Calculated properties

At the DFT (PBEsol) level, the (110) facet of Fe4CoPt5 [P4/mmm, #123] (7.6-Å-thick slab) shows a work function Φ of 5.10 eV.

According to AM05, germanium arsenide [I4mm, #107] has a DOS within ~0.2 eV of EF of 0.275 states/eV per atom and a mean carrier speed at the Fermi energy of 12.86 10⁵ m/s.